neutral Be atom interacting with a neutral Cs atom in vacuum, for the lowest-energy unrestricted determinant found by scalar-relativistic r2SCAN → total spin squared ⟨S²⟩ at an interatomic distance of 0.125 Å 3.75, total spin squared ⟨S²⟩ at an interatomic distance of 0.15 Å 3.75, total spin squared ⟨S²⟩ at an interatomic distance of 0.2 Å 3.75, total spin squared ⟨S²⟩ at an interatomic distance of 0.25 Å 3.75, total spin squared ⟨S²⟩ at an interatomic distance of 0.3 Å 3.75, total spin squared ⟨S²⟩ at an interatomic distance of 0.35 Å 3.75
neutral Ga atom interacting with a neutral Br atom in vacuum, for the lowest-energy unrestricted determinant found by scalar-relativistic r2SCAN → total spin squared ⟨S²⟩ at an interatomic distance of 1.2 Å 0.00, total spin squared ⟨S²⟩ at an interatomic distance of 1.3 Å 0.00, total spin squared ⟨S²⟩ at an interatomic distance of 1.4 Å 0.00, total spin squared ⟨S²⟩ at an interatomic distance of 1.5 Å 0.00, total spin squared ⟨S²⟩ at an interatomic distance of 1.6 Å 0.00, total spin squared ⟨S²⟩ at an interatomic distance of 1.8 Å 0.00
neutral Li atom interacting with a neutral Hf atom in vacuum, for the lowest-energy unrestricted determinant found by scalar-relativistic r2SCAN → total spin squared ⟨S²⟩ at an interatomic distance of 0.125 Å 8.76, total spin squared ⟨S²⟩ at an interatomic distance of 0.15 Å 8.76, total spin squared ⟨S²⟩ at an interatomic distance of 0.2 Å 8.76, total spin squared ⟨S²⟩ at an interatomic distance of 0.25 Å 8.76, total spin squared ⟨S²⟩ at an interatomic distance of 0.3 Å 8.76, total spin squared ⟨S²⟩ at an interatomic distance of 0.35 Å 3.77
neutral Mg atom interacting with a neutral Lu atom in vacuum, for the lowest-energy unrestricted determinant found by scalar-relativistic r2SCAN → total spin squared ⟨S²⟩ at an interatomic distance of 2 Å 1.84, total spin squared ⟨S²⟩ at an interatomic distance of 2.2 Å 1.85, total spin squared ⟨S²⟩ at an interatomic distance of 2.4 Å 3.75, total spin squared ⟨S²⟩ at an interatomic distance of 2.6 Å 1.05, total spin squared ⟨S²⟩ at an interatomic distance of 2.8 Å 0.99, total spin squared ⟨S²⟩ at an interatomic distance of 3 Å 0.94
neutral Sn atom interacting with a neutral W atom in vacuum, for the lowest-energy unrestricted determinant found by scalar-relativistic r2SCAN → total spin squared ⟨S²⟩ at an interatomic distance of 0.4 Å 6.01, total spin squared ⟨S²⟩ at an interatomic distance of 0.45 Å 2.00, total spin squared ⟨S²⟩ at an interatomic distance of 0.5 Å 0.85, total spin squared ⟨S²⟩ at an interatomic distance of 0.6 Å 0.00, total spin squared ⟨S²⟩ at an interatomic distance of 0.7 Å 0.00, total spin squared ⟨S²⟩ at an interatomic distance of 0.8 Å 0.00
neutral Fe atom interacting with a neutral W atom in vacuum, for the lowest-energy unrestricted determinant found by scalar-relativistic r2SCAN → total spin squared ⟨S²⟩ at an interatomic distance of 1.3 Å 2.01, total spin squared ⟨S²⟩ at an interatomic distance of 1.4 Å 2.01, total spin squared ⟨S²⟩ at an interatomic distance of 1.5 Å 2.02, total spin squared ⟨S²⟩ at an interatomic distance of 1.6 Å 2.03, total spin squared ⟨S²⟩ at an interatomic distance of 1.8 Å 2.88, total spin squared ⟨S²⟩ at an interatomic distance of 2 Å 3.71
neutral He atom interacting with a neutral La atom in vacuum, for the lowest-energy unrestricted determinant found by scalar-relativistic r2SCAN → total spin squared ⟨S²⟩ at an interatomic distance of 2.4 Å 3.75, total spin squared ⟨S²⟩ at an interatomic distance of 2.6 Å 3.75, total spin squared ⟨S²⟩ at an interatomic distance of 2.8 Å 3.75, total spin squared ⟨S²⟩ at an interatomic distance of 3 Å 3.75, total spin squared ⟨S²⟩ at an interatomic distance of 3.25 Å 3.75
neutral P atom interacting with a neutral Xe atom in vacuum, for the lowest-energy unrestricted determinant found by scalar-relativistic r2SCAN → total spin squared ⟨S²⟩ at an interatomic distance of 3.25 Å 3.75, total spin squared ⟨S²⟩ at an interatomic distance of 3.5 Å 3.75, total spin squared ⟨S²⟩ at an interatomic distance of 3.75 Å 3.75